Calculated properties

Sc₂Si₅Sb₃ (space group P3m1, trigonal) / r2SCAN+rVV10 / volume 24 Å³ per atom
NbGa₃B₂ (space group P3m1, trigonal) / r2SCAN / volume 14 Å³ per atom
BaFe₂GeSe₆ (space group P-1, triclinic) / r2SCAN / ΔH_f -0.8 eV/atom
Co4Ga (space group R-3m) / r2SCAN / max. atomic moment 2.16 μ_B / net magnetization 1.43 T / magnitude of the spin polarisation P at the Fermi energy 66 % / min(E_non-FM) − E_FM 70 meV per magnetic atom
Ti₄VCo₂B₁₂ (space group Immm, orthorhombic) / r2SCAN / ρ 5.22 g/cm3 / E_hull (compound itself excluded from the hull) 28 meV/atom / energy of cohesion 6.51 eV/atom / density of states at the Fermi energy 0.23 per eV per atom
Co₃Ni (space group Pm-3m, cubic) / r2SCAN / bulk modulus B 214 GPa
Ca₂ZrO₃ (space group I4/mmm, tetragonal) / r2SCAN / ρ 4.70 g/cm3 / E_hull (compound itself excluded from the hull) 217 meV/atom / energy of cohesion 5.97 eV/atom / density of states at the Fermi energy 0.26 per eV per atom
BiNbO3(O2) (space group P21/m) / r2SCAN+rVV10 / magnetization M 0.0 Bohr magnetons per atom